Calculated properties

formula  symmetry  system  functional  remark  result
SrAg2Zn (11-20)  R3m  9.1 Å film  HSE06  -  computed band gap 0.00 eV
AgCu  Cmmm  -  HSE06  doubtful: it includes the strain energy of another functional's geometry  formation energy 0.06 eV/atom
L12 Ag3In (111)  -  7.2 Å film  HSE06  doubtful: the k-mesh, or the interpolation on it, may be too coarse  density of states within about 0.2 eV of the Fermi level 0.346 states/eV per atom
Sr2IrNiO6  I4/m  (100) surface, 5.5 Å film  PBEsol  -  surface energy 1.04 J/m2
MgYAuAg  F-43m  (110) surface, 9.7 Å film  HSE06  -  work function 3.28 eV
Cr3Si-type Mo3Al  -  substitutional Sc impurity at the Al site, 1 in 8  SCAN  -  density of states within about 0.4 eV of the Fermi level 0.449 states/eV per atom
Cs2MoOCl5 (100)  I4mm  3.6 Å film  r2SCAN  -  surface energy 0.14 J/m2
SnTaNbO6 (010)  Cm  5.8 Å film  HSE06  -  mean distance to the nearest neighbour 1.873 Å; distance between the film's outermost nuclei 5.852 Å; shortest distance between two atoms 1.723 Å
Rb2NiAs2  Cmcm  neutral Rb monovacancy (16-fold site), 30-atom cell, from the pure elements  LDA  doubtful: it includes the strain energy of another functional's geometry  formation energy 1.45 eV
Mg5Zn  R32  -  LDA  -  density of states within about 0.2 eV of the Fermi level 0.359 states/eV per atom
VCr7 (100)  I4/mmm  6.0 Å film  PBEsol  -  work function 4.98 eV
Sr3Pd4Bi2Sb2  P-3m1  substitutional In impurity at the Bi site, 1 in 8  PBEsol  -  substitution energy -0.19 eV